r2SCAN + SOC predicts that holes in 1T-ZrTe2 (space group P-3m1) (remark: The undoped crystal's own electrons and holes change the coefficient by 10 μV/K or more up to 10²⁰ per cm³ at 300 K, up to 10²¹ at 600 K and up to 10²¹ at 900 K, and the second set's often at heavier doping and lower temperature too. Those values, of which some even have their sign reversed, hang on the overlap, and on giving electrons and holes the same relaxation time. r2SCAN can close a real gap. HSE06 gives these bands no gap) has a Seebeck coefficient at 600 K (doping 1e+18 per cm³) of -29 μV/K, a Seebeck coefficient at 600 K (doping 1e+19 per cm³) of -29 μV/K, a Seebeck coefficient at 600 K (doping 1e+20 per cm³) of -27 μV/K and a Seebeck coefficient at 600 K (doping 1e+21 per cm³) of 13 μV/K. HSE06 hybrid DFT gives the Mo 3d5/2 level in orthorhombic molybdic anhydride (MoO3) (space group Cmcm) a binding energy from the valence band top of 229.17 eV. r2SCAN meta-GGA predicts that tetragonal SnCaBa (space group P4/nmm) has a mean phonon frequency (Ba) of 63 cm-1, a mean phonon frequency (Ca) of 159 cm-1 and a mean phonon frequency (Sn) of 88 cm-1. r2SCAN + SOC gives hole-type charge carriers in orthorhombic BaBF5 (space group Pmn21) (remark: The holes are so heavy that they may hop rather than move in bands, which the calculation assumes) a Seebeck coefficient at 300 K (doping 1e+18 per cm³) of 844 μV/K, a Seebeck coefficient at 300 K (doping 1e+19 per cm³) of 646 μV/K, a Seebeck coefficient at 300 K (doping 1e+20 per cm³) of 447 μV/K and a Seebeck coefficient at 300 K (doping 1e+21 per cm³) of 246 μV/K. r2SCAN meta-GGA predicts that rhombohedral Ta2Ca3Na2O9 (space group R32) (remark: signs depend on the cell's orientation) has an electrons' part of the Pockels coefficient (r11) of -0.80 pm/V and an electrons' part of the Pockels coefficient (r41) of 0.00 pm/V. HSE06 + SOC predicts that electron carriers in rhombohedral AlSiSe (space group R-3m) has a Seebeck coefficient at 300 K (doping 1e+18 per cm³) of -542 μV/K, a Seebeck coefficient at 300 K (doping 1e+19 per cm³) of -345 μV/K, a Seebeck coefficient at 300 K (doping 1e+20 per cm³) of -158 μV/K and a Seebeck coefficient at 300 K (doping 1e+21 per cm³) of -37 μV/K. r2SCAN meta-GGA gives orthorhombic potassium triniobate (KNb3O8) (space group Cmcm) (at 600 K) a lattice thermal conductivity within one 100 nm grain (a) of 2.8 W/(m K), a lattice thermal conductivity within one 100 nm grain (b) of 0.72 W/(m K) and a lattice thermal conductivity within one 100 nm grain (c) of 1.4 W/(m K). r2SCAN meta-GGA predicts that monoclinic calcium yttrium oxoborate (Ca4YO(BO3)3) (space group Cm) has a powder d of 1.45 pm/V, a largest d with pump and harmonic polarised alike of 2.18 pm/V and a Miller ratio of 0.176 pm/V.